* InGaPAs (P-4m2): PBE calculated smallest direct gap 0.434 eV
* hexagonal Mg3Si2Y (P6/mmm, hexagonal), at p = 0.5 GPa: PBEsol lattice constant a 5.694 Å, lattice constant c 4.276 Å, density 3.014 g/cm³, mean distance to the nearest neighbour 2.795 Å, shortest distance from Mg to its first shell of neighbours 2.697 Å, longest distance from Mg to its first shell of neighbours 2.847 Å